DFT (PBEsol) run on AsGa2AlN4 (space group Pm) finished: mean electron effective mass = 0.43 m_e
GLLB-SC run on TiGeN2O (space group Cc), +2.25% shear strain between [001] and [100] finished: mean electron effective mass = 2.29 m_e